{"formula": "V3GeC2(0001) surface", "sg": "P63/mmc", "xc": "r2SCAN", "surface energy γ [J/m^2]": 1.9}
{"formula": "In2Sn(001) surface", "sg": "C2/m", "xc": "r2SCAN+rVV10", "surface energy γ [J/m^2]": 0.5}
{"formula": "Th5Pd2(11-1) surface", "sg": "C2/c", "xc": "r2SCAN", "surface energy γ [J/m^2]": 1.2}
{"formula": "TaNbCu2Al2(311) surface", "sg": "Amm2", "xc": "r2SCAN", "surface energy γ [J/m^2]": 2.3}
{"formula": "YIr2Ga2(100) surface", "sg": "P4/nmm", "xc": "r2SCAN", "surface energy γ [J/m^2]": 1.6}
{"formula": "Nb8Ru", "sg": "I4/mmm", "case": "(211) surface", "xc": "r2SCAN", "surface energy γ [J/m^2]": 2.6}
{"formula": "YbIn3", "sg": "Pm-3m", "case": "(211) surface", "xc": "r2SCAN", "surface energy γ [J/m^2]": 0.8}
{"formula": "LaPd2Sb2(100) surface", "sg": "P4/nmm", "xc": "r2SCAN", "surface energy γ [J/m^2]": 0.8}
{"formula": "In2TeS4(110) surface", "sg": "I4/m", "xc": "r2SCAN+rVV10", "surface energy γ [J/m^2]": 0.4}
{"formula": "Tl2Mn3S6(20-1) surface", "sg": "C2/m", "xc": "r2SCAN", "surface energy γ [J/m^2]": 0.3}
{"formula": "Bi3GeSe6(2-1-13) surface", "sg": "R3", "xc": "r2SCAN+rVV10", "surface energy γ [J/m^2]": 0.3}
{"formula": "Ni2Ga(11-22) surface", "sg": "P63/mmc", "case": "NSP calculation", "xc": "r2SCAN", "surface energy γ [J/m^2]": 2.0}
{"formula": "A15 Zr3Au(211) surface", "xc": "r2SCAN+rVV10", "surface energy γ [J/m^2]": 2.1}
{"formula": "Fe2Co3Si", "sg": "P-3m1", "case": "(10-12) surface", "xc": "r2SCAN", "surface energy γ [J/m^2]": 2.4}
{"formula": "Ba2Nb5O9(100) surface", "sg": "P4/mmm", "xc": "r2SCAN", "surface energy γ [J/m^2]": 1.3}
{"formula": "Sr2Zn3(PO4)2(TeO3)2(11-1) surface", "sg": "P21/c", "xc": "r2SCAN", "surface energy γ [J/m^2]": 0.9}
{"formula": "Cu2InBSe4(001) surface", "sg": "I-42m", "xc": "r2SCAN", "surface energy γ [J/m^2]": 0.4}
{"formula": "Ho5BeS4", "sg": "I4/m", "case": "(100) surface", "xc": "r2SCAN", "surface energy γ [J/m^2]": 1.1}
{"formula": "L12 ScGa3(211) surface", "sg": "Pm-3m", "xc": "r2SCAN", "surface energy γ [J/m^2]": 1.1}
{"formula": "MnPd2Ag(213) surface", "sg": "I4/mmm", "xc": "r2SCAN", "surface energy γ [J/m^2]": 1.5}
{"formula": "CsCl-type ScCo(111) surface", "xc": "r2SCAN", "surface energy γ [J/m^2]": 2.0}
{"formula": "TaMn3(01-12) surface", "sg": "P3m1", "xc": "r2SCAN", "surface energy γ [J/m^2]": 2.6}
{"formula": "rock-salt terbium bismuthide(100) surface", "xc": "r2SCAN+rVV10", "surface energy γ [J/m^2]": 0.7}
{"formula": "Ta3Ni7(010) surface", "sg": "P-1", "case": "NSP calculation", "xc": "r2SCAN+rVV10", "surface energy γ [J/m^2]": 3.2}